First-principles data

r²SCAN gives Sn at the Σ7 symmetric tilt GB with (321) boundary plane and [-111] rotation axis in fcc Rh (substituting for Rh 1.4 Å from the boundary plane, one solute atom per 0.81 nm²) (remark: this method missed its lab check) a segregation energy from a substitutional site in bulk Rh (negative if bound) of -0.16 eV.